First-principles data

| Compound | Symmetry | Method | Remark | B/G | Speed of sound (longitudinal) [km/s] | Shear sound velocity [km/s] | Average acoustic velocity [km/s] | Debye temperature T$_D$ [K] | Minimum lattice thermal conductivity κ$_{min}$ [W/(m K)] |
|---|---|---|---|---|---|---|---|---|---|
| CaIrCuGe$_2$ | No. 119 | DFT-r2SCAN | metallic, and in good metals electrons carry most of the heat | 2.81 | 4.32 | 2.12 | 2.38 | 272 | 0.70 |
| GaAlTe$_3$ | No. 9 | r2SCAN+rVV10 | - | 1.58 | 3.35 | 1.96 | 2.17 | 205 | 0.41 |
| BaAg2VS4 | I222 | DFT-r2SCAN | - | 2.61 | 3.61 | 1.82 | 2.04 | 212 | 0.49 |
| La$_2$BiTe | No. 141 | r2SCAN+rVV10 | metallic, and in good metals electrons carry most of the heat | 1.88 | 3.66 | 2.04 | 2.27 | 207 | 0.40 |
| Ni2Ga | C2/m | DFT-r2SCAN | metallic, and in good metals electrons carry most of the heat | 2.48 | 5.70 | 2.92 | 3.27 | 433 | 1.3 |
| Hf4SnC2P | P-6m2 | DFT-r2SCAN | metallic, and in good metals electrons carry most of the heat | 1.43 | 5.32 | 3.20 | 3.54 | 416 | 1.0 |
| SeS2 | P1 | r2SCAN+rVV10 | - | 1.67 | 2.54 | 1.47 | 1.63 | 161 | 0.34 |
| VPd$_4$Al | No. 123 | DFT-r2SCAN | metallic, and in good metals electrons carry most of the heat | 2.62 | 5.15 | 2.59 | 2.90 | 354 | 0.97 |
| PdSnSe$_2$ | No. 31 | DFT-r2SCAN | metallic, and in good metals electrons carry most of the heat | 2.51 | 4.04 | 2.06 | 2.31 | 245 | 0.58 |
| Pd$_5$In$_6$ | No. 71 | DFT-r2SCAN | metallic, and in good metals electrons carry most of the heat | 3.11 | 4.08 | 1.94 | 2.18 | 245 | 0.63 |
| CsNpSe$_3$ | No. 221 | r2SCAN+rVV10 | metallic, and in good metals electrons carry most of the heat | 1.83 | 3.59 | 2.02 | 2.24 | 209 | 0.41 |
| Ca$_2$Rh$_4$AgSb$_3$ | No. 115 | DFT-r2SCAN | metallic, and in good metals electrons carry most of the heat | 3.90 | 4.36 | 1.91 | 2.15 | 234 | 0.61 |
| Sr3Pd4Ga4 | I-43m | DFT-r2SCAN | metallic, and in good metals electrons carry most of the heat | 2.48 | 4.21 | 2.16 | 2.42 | 256 | 0.60 |
| Ca$_4$Rh | No. 141 | DFT-r2SCAN | metallic, and in good metals electrons carry most of the heat | 1.68 | 4.32 | 2.49 | 2.76 | 254 | 0.49 |
| BaCoZn3 | Pm-3m | DFT-r2SCAN | metallic, and in good metals electrons carry most of the heat | 2.14 | 3.98 | 2.14 | 2.39 | 257 | 0.60 |
| ordered Hg$_{0.5}$Cd$_{0.5}$Te | No. 122 | r2SCAN+rVV10 | - | 3.19 | 2.99 | 1.41 | 1.58 | 144 | 0.30 |
| BaAgFeF$_7$ | No. 9 | r2SCAN+U | - | 2.35 | 3.75 | 1.95 | 2.19 | 268 | 0.72 |
| La3Co2Zn2 | C2/m | DFT-r2SCAN | metallic, and in good metals electrons carry most of the heat | 3.26 | 3.35 | 1.56 | 1.76 | 182 | 0.43 |
| ZrPdGa$_5$ | No. 123 | DFT-r2SCAN | metallic, and in good metals electrons carry most of the heat | 2.86 | 4.55 | 2.22 | 2.49 | 287 | 0.75 |
| MgRh2 | P63/mmc | DFT-r2SCAN | metallic, and in good metals electrons carry most of the heat | 2.94 | 5.51 | 2.66 | 2.99 | 356 | 0.96 |
| SrCaZnAs$_2$ | No. 36 | r2SCAN+rVV10 | - | 1.53 | 4.55 | 2.69 | 2.98 | 305 | 0.65 |
| Au$_2$NbVS$_4$ | No. 187 | DFT-r2SCAN | - | 2.01 | 4.62 | 2.53 | 2.82 | 319 | 0.78 |
| Hf$_2$IrGe | No. 11 | DFT-r2SCAN | metallic, and in good metals electrons carry most of the heat | 2.34 | 4.17 | 2.18 | 2.43 | 273 | 0.67 |
| ordered Mg$_{0.5}$Zn$_{0.5}$Au$_3$ | No. 123 | DFT-r2SCAN | metallic, and in good metals electrons carry most of the heat | 6.21 | 3.26 | 1.19 | 1.35 | 156 | 0.47 |
| Sr$_2$BiInS$_5$ | No. 36 | r2SCAN+rVV10 | - | 1.91 | 4.15 | 2.31 | 2.57 | 262 | 0.57 |
| LaAu(CO$_3$)$_2$ | No. 15 | DFT-r2SCAN | - | 3.63 | 4.38 | 1.97 | 2.22 | 271 | 0.78 |
| ThHfFe$_2$H$_6$ | No. 166 | DFT-r2SCAN | - | 1.71 | 5.17 | 2.96 | 3.29 | 470 | 1.4 |
| Ba$_3$CaSn$_3$ | No. 63 | DFT-r2SCAN | metallic, and in good metals electrons carry most of the heat | 1.54 | 3.35 | 1.98 | 2.19 | 192 | 0.35 |
| Ca$_3$Pd$_8$Pt | No. 166 | DFT-r2SCAN | metallic, and in good metals electrons carry most of the heat | 2.72 | 4.53 | 2.25 | 2.53 | 286 | 0.72 |
| Mg2WMoO6 | P21/c | r2SCAN+U | - | 2.21 | 6.87 | 3.65 | 4.08 | 550 | 1.6 |
| double perovskite Ca$_2$TiSiO$_6$ | - | DFT-r2SCAN | - | 1.57 | 9.90 | 5.81 | 6.44 | 884 | 2.5 |
| PdBiAs$_2$ | No. 12 | DFT-r2SCAN | metallic, and in good metals electrons carry most of the heat | 2.17 | 3.79 | 2.02 | 2.26 | 239 | 0.55 |